DFT results

SrNiSn3 [I4mm] by DFT-r2SCAN => energy of formation -0.44 eV per atom
CuNiMnO<sub>4</sub> [P4<sub>3</sub>22] by r2SCAN+U => energy of formation -1.37 eV per atom
K<sub>2</sub>PtTe<sub>2</sub> [Immm] by r2SCAN+rVV10 => energy of formation -0.93 eV per atom
InSbSe [Pm] by r2SCAN+rVV10 => energy of formation -0.41 eV per atom
double perovskite Sr<sub>2</sub>CaTeO<sub>6</sub> by DFT-HSE06 => energy of formation -2.43 eV per atom
Ho<sub>6</sub>As<sub>5</sub>Br [C2/m] by DFT-r2SCAN => energy of formation -1.77 eV per atom
MnTi<sub>7</sub>S<sub>24</sub> [P1] by r2SCAN+rVV10 => energy of formation -1.07 eV per atom
Hf15Bi [P-6m2], no spin by DFT-r2SCAN => energy of formation 0.00 eV per atom
La3Ni2Ga3 [Cmcm] by DFT-r2SCAN => energy of formation -0.57 eV per atom
GaAl<sub>4</sub>Sb<sub>5</sub> [R3m] by r2SCAN+rVV10 => energy of formation -0.23 eV per atom
Ta<sub>3</sub>W<sub>2</sub> [I4/mmm] by DFT-PBEsol => energy of formation -0.09 eV per atom
CePd2In6Sn [I4/mmm] by r2SCAN+rVV10 => energy of formation -0.53 eV per atom
Bi2O2(SO4) [C2/c] by DFT-r2SCAN => energy of formation -1.48 eV per atom
Al17O21N3 [P1] by DFT-HSE06 => energy of formation -2.86 eV per atom
La<sub>2</sub>Ni<sub>3</sub>Rh [R-3m] by DFT-r2SCAN => energy of formation -0.41 eV per atom
MgMnO(PO<sub>4</sub>) [Cc] by r2SCAN+U => energy of formation -2.56 eV per atom